With revTPSS, we obtain for AgBaIrH6 [F-43m, no. 216] a volume of 11.9 Å³ per atom.
Calculations on Cu2HgSiSeTe3 [Cm] (-2.4% uniaxial strain along [100]) with GGA-PBEsol yield a volume of 25.7 Å³ per atom.
With r²SCAN, we obtain for In2GaP3 [I-4m2, no. 119] (P = 2 GPa) a calculated band gap of 1.37 eV.
With HSE, we obtain for HfZr5Ga3N3 [Cm] a calculated band gap of 0.00 eV.
Calculations on ordered Mg0.25Hg0.5Zn0.25Se [P-42m, no. 111] with DFT-LDA (remark: doubtful: it includes the strain energy of another functional's geometry) yield a formation energy of -0.56 eV per atom.
With HSE, we obtain for ordered Mg0.4Hg0.2Zn0.4Te [R3m, no. 160] a calculated band gap of 1.43 eV.
With PET-MAD-S 1.6 (machine-learned potential), we obtain for ordered AgAl0.5Ga0.5SeTe [C2, no. 5] a lowest optical phonon at the zone centre (negative if imaginary) of 25.70 cm⁻¹.
With r²SCAN, we obtain for Cs2CaMgBi2 [P-4m2, no. 115] a lattice constant a of 5.264 Å, a lattice constant c of 9.097 Å, a density of 4.929 g/cm³ and a mean distance to the nearest neighbour of 3.436 Å.
Calculations on ordered BeAs0.5P3.5 [P1, no. 1] with GGA-PBEsol (remark: doubtful: the gap is so narrow that the bands may be inverted) yield a mean electron effective mass of 0.59 electron masses.
With MS-B86bl, we obtain for NbTi3Sb2P2 [P3m1, no. 156] a formation energy of -0.85 eV per atom.
Calculations on wurtzite CdS with HSE yield a calculated band gap of 2.18 eV. Measurements on it find a band gap of 2.42 eV (hexagonal).
Calculations on CaHfGeO5 [C2/c, no. 15] (+3% equibiaxial strain in (001)) with r²SCAN yield a volume of 13.8 Å³ per atom.